Q: What does HSE06 give for the silicon-antimony pair (Si(i)–Sb(Si)) in Si-I (charge 0, spin 1/2, about Cs symmetry, nucleus: Si with 4 Si at 2.30 to 2.36 Å, 3.69 Å from the atom with the most spin, mean of 2 alike) (remark: the isotropic part lacks core polarization)?
A: The isotropic hyperfine interaction with the ²⁹Si nucleus is -34.6 MHz and the ²⁹Si anisotropic hyperfine parameter b (with A∥ = a + 2b) is -2.03 MHz.